DFT results

polar o-HfO₂ with 6.25% of the cations replaced by Ce, (111) thin film under +2% biaxial strain, one quasirandom Hf₃₀Ce₂O₆₄ supercell | r²SCAN+rVV10 | Bader charge of Ce (average) 2.42 e | Bader charge of Hf (average) 2.73 e | Bader charge of O (average) -1.36 e